First-principles data

monoclinic HfO2 in P21/c, pair made of F at an interstitial site and S at the O position, charge +1, on the O site with 3 Hf at 2.04 to 2.14 Å, atom: Hf with 6 O at 2.07 to 2.23 Å, 1 F at 2.16 Å and 1 S at 2.93 Å, 2.2 Å from the defect; r2SCAN ΔSCF (remark: such values missed their lab check, which had only other elements; the frozen core may make Hf's shifts 10 to 20% too large); binding-energy shift of the Hf 4f photoemission peak from its position in the defect-free material: 0.40 eV; initial-state term of ΔE_B(Hf 4f) (defective minus perfect crystal): 0.49 eV; ΔE_B(Hf 4f) due to final-state effects (vs. the pristine host): -0.09 eV
amorphous HfO2/amorphous SiO2 heterostructure, Hf atom (bonded to 6 O at 2.00 to 2.32 Å; 0.0 Å from the defect's centre; 2.0 Å into the amorphous HfO2 from the interface) at a regular Hf atom (as a self-trapping site) (charge -2; 2.0 Å into the amorphous HfO2 from the interface) in a stack; r2SCAN ΔSCF on HSE06 geometries (remark: atoms' shifts narrowly missed their lab check; one small model of the interface; includes a wider rearrangement of the stack; the frozen core made Hf's shifts 21% too large in test molecules); Hf 4f core-level shift relative to the same atom in the defect-free structure: -2.04 eV